First-principles data

| Crystal | Space group | Theory | ΔH_f [eV per atom] |
|---|---|---|---|
| Ga2ScAlO6 | P4/mmm | PBEsol | -1.6 |